First-principles data

DFT (PBEsol) run on a single Pd adatom at a close-packed step of Ir(100) (remark: the same calculation in r2SCAN+rVV10 missed its lab check on barriers) finished: hopping barrier on the upper terrace = 0.921 eV, hopping barrier along the step's foot = 0.638 eV, barrier for descending the step by a hop, from its upper edge = 1.161 eV, Ehrlich-Schwoebel barrier by a hop (descent saddle less terrace saddle) = 0.185 eV
DFT (PBEsol) run on a single Al adatom at an A step (with a square microfacet), with Ag in every second site of its edge, of Al(111) (remark: the same calculation in r2SCAN+rVV10 missed its lab check on barriers; the adatom is metastable, as it's lower once it enters or rearranges the surface; the added element's arrangement is assumed) finished: hopping barrier on the upper terrace = 0.038 eV, hopping barrier along the step's foot = 0.383 eV, barrier for descending the step by a hop, from its upper edge = 0.270 eV, Ehrlich-Schwoebel barrier by a hop (descent saddle less terrace saddle) = 0.232 eV, barrier for descending the step by exchange, from its upper edge = 0.270 eV, Ehrlich-Schwoebel barrier by exchange (descent saddle less terrace saddle) = 0.232 eV
r²SCAN+rVV10 run on a single Ag adatom at a close-packed step of Pt(100) (remark: this method missed its lab check on barriers; the program warned about an electronic state) finished: hopping barrier on the upper terrace = 0.547 eV, hopping barrier along the step's foot = 0.345 eV, barrier for descending the step by a hop, from its upper edge = 0.662 eV, Ehrlich-Schwoebel barrier by a hop (descent saddle less terrace saddle) = 0.149 eV
DFT (PBEsol) run on single Pd adatom at a square-microfacet (A-type) step on the Hf(0001) surface (remark: the same calculation in r2SCAN+rVV10 missed its lab check on barriers) finished: hopping barrier on the upper terrace = 0.318 eV, hopping barrier along the step's foot = 0.515 eV, barrier for descending the step by a hop, from its upper edge = 1.230 eV, Ehrlich-Schwoebel barrier by a hop (descent saddle less terrace saddle) = 1.005 eV, barrier for descending the step by exchange, from its upper edge = 0.902 eV, Ehrlich-Schwoebel barrier by exchange (descent saddle less terrace saddle) = 0.677 eV
DFT (PBEsol) run on individual Pt adatom at the Zn(0001) B-step with triangular microfacets (remark: the same calculation in r2SCAN+rVV10 missed its lab check on barriers) finished: hopping barrier on the upper terrace = 0.021 eV
DFT (PBEsol) run on single Nb adatom at a square-microfacet (A-type) step on the Cu(111) surface (remark: the same calculation in r2SCAN+rVV10 missed its lab check on barriers; the adatom is metastable, as it's lower once it enters or rearranges the surface) finished: hopping barrier on the upper terrace = 0.048 eV, hopping barrier along the step's foot = 0.295 eV, barrier for descending the step by a hop, from its upper edge = 1.063 eV, Ehrlich-Schwoebel barrier by a hop (descent saddle less terrace saddle) = 1.016 eV, barrier for descending the step by exchange, from its upper edge = 0.123 eV, Ehrlich-Schwoebel barrier by exchange (descent saddle less terrace saddle) = 0.075 eV
r²SCAN+rVV10 run on individual Ir adatom at the Re(0001) B-step with triangular microfacets (remark: this method missed its lab check on barriers) finished: hopping barrier on the upper terrace = 0.636 eV, hopping barrier along the step's foot = 0.798 eV, barrier for descending the step by a hop, from its upper edge = 0.506 eV, Ehrlich-Schwoebel barrier by a hop (descent saddle less terrace saddle) = -0.027 eV, barrier for descending the step by exchange, from its upper edge = 0.526 eV, Ehrlich-Schwoebel barrier by exchange (descent saddle less terrace saddle) = -0.007 eV